DFT-r2SCAN predicts that Ni2NbSb in Fm-3m has a density of 9.44 g/cm³, an energy above competing phases of 293 meV/atom, a cohesive energy of 4.62 eV/atom and a states at Fermi level of 0.68 per eV per atom. r2SCAN+U predicts that As1 Fe8 O32 P7 in P1, #1 has a formation energy of -2.08 eV per atom. DFT-HSE06 predicts that calcite-type InBO3 in R-3c (remark: or more) has a least vertical distance from the electrons' band to the next, near its edge, in HSE06 of 3 eV. DFT-r2SCAN predicts that the (0 2 1) face of Ba1 F8 In2 in C2/m, #12 has a surface energy of 0.51 J/m². DFT-r2SCAN gives C1 Hf5 Sb3 in P6_3/mcm, #193 a volume of 19.2 Å³ per atom. DD-RSH-CAM with spin-orbit coupling predicts that O5 Y2 Zr1 in P2_1/c, #14 has a calculated excess of the least direct gap over the band gap by DD-RSH-CAM of 0.00 eV. DFT (LDA) gives Co1 Cu1 Sc2 Sn2 in Pmc2_1, #26 a formation energy of -0.56 eV per atom. DFT-r2SCAN predicts that the (0001) face of C1 Ga1 Hf1 Nb1 in P6_3mc, #186 (slab: large) has an adsorption energy of CO by r2SCAN of -3.026 eV. PBE0 gives InVO4-III a calculated least direct gap of 5.60 eV, a density of 4.67 g/cm³ and an energy above competing phases of -28 meV/atom. In the lab, InVO4 (phase not stated) shows a density of 4.61 g/cm³ (crystalline phase). DFT-r2SCAN gives NiPdSi in P-62m a magnetic moment of 0.00 μB per atom. r2SCAN+rVV10 predicts that the (1 0 1) face of Bi1 In1 Sn3 in P2_1/m, #11 has a work function of 4.15 eV. DFT (LDA) predicts that Pd2 Th5 in C2/c, #15 has a volume of 26.7 Å³ per atom.